## low-density non-crystalline InGaZnO4 (mass density 4.75 g/cm³), O atom (bonded to 2 In and 2 Zn; 2.95 Å from the defect) at an O vacancy holding one H (charge -1; as H on metal; the missing O was bonded to 3 In; nearest metals In at 2.0 Å, In at 2.2 Å, In at 2.3 Å, Ga at 3.2 Å and Zn at 3.6 Å)
r2SCAN results
remark: such values missed their lab check; a learned potential made the glass; it may ionize in a larger cell; metals trap two of the electrons, and in HSE06 such forms are almost never as stable as charge +1; the sign means little, as η is near 1
nuclear quadrupole coupling constant C_Q of ¹⁷O: -2.17 MHz
asymmetry parameter η of the electric field gradient tensor: 0.90